According to VASP (PBEsol with hybrid band edges), GaP with 24% GaAs, doped with 10^17.25 cm⁻³ Be, grown at 800 °C with anion share 0.4 and 10^−1 bar of hydrogen, annealed at 550 °C (remark: in holes, at the solubility limit) has a log10 of the doping limit per cm³ of 19.20.

At the HSE (33% exact exchange) defect energies in mass action level, GaSb, doped with 10^19.95 cm⁻³ Zn, grown at 700 °C with anion share 0.9 (remark: in holes, at the solubility limit) shows a log10 of the doping limit per cm³ of 20.51.